crystal, case, functional, remark, result
CCN adsorbed on Rh(211), -, rev-vdW-DF2, this method missed its lab check, "energy of formation from CH4(g), NH3(g) and H2(g) 3.23 eV"
CH3CHCHCH2 adsorbed on Ru(0001), -, RPBE//rev-vdW-DF2, the same calculation in rev-vdW-DF2 missed its lab check, formation energy relative to CH4(g) and H2(g) 3.79 eV
CH3C(N)NH2 adsorbed on Co(0001), -, r²SCAN+rVV10//rev-vdW-DF2, the same calculation in rev-vdW-DF2 missed its lab check, "energy of formation from CH4(g), NH3(g) and H2(g) 1.49 eV"
adsorbed cyclo[CH(SiI)CHCHCHCH] on the Si-terminated PtSi(011) surface (axes b < a < c), -, rev-vdW-DF2, "this method missed its lab check; some starts fell apart, so it may be short-lived", "E_form using HI, SiH4, CH4 and H2 gases as references 3.14 eV"
interstitial O in amorphous In-Ga-Zn oxide (In:Ga:Zn = 2:1:1), "at a site where it rests at charge 0 as a peroxide ion, with O bonded to In at 2.25 Å, In at 2.38 Å, In at 2.43 Å, and O bonded to In at 2.27 Å, Ga at 2.34 Å, In at 2.47 Å, Fermi level at the conduction band minimum, against ½O2", HSE06 (relaxed in HSE06), "a learned potential made the glass; not checked against measurements, and a related check on crystals missed; one site in one model", "E_form, charge state 0 0.73 eV"
AlH3Cl surface species on a RuAl(100) slab with aluminum termination, -, r²SCAN+rVV10//rev-vdW-DF2, the same calculation in rev-vdW-DF2 missed its lab check, "E_f [reference phases: Al(s), HCl(g), H2(g)] -3.59 eV"
a-InGaZnO4:F_i, "site where it relaxes to a fluoride ion in the -1 charge state, F coordinated to Ga (1.93 Å) and In (2.13 Å), Fermi level at the CBM, relative to ½F2", r2SCAN, a learned potential made the glass; not checked against measurements; one site in one model, "E_form, charge state -1 -3.51 eV"
CH3C(CH2)O on N/Ti-terminated TiN(100), -, RPBE//rev-vdW-DF2, the same calculation in rev-vdW-DF2 missed its lab check, "energy of formation from CH4(g), H2O(g) and H2(g) 2.96 eV"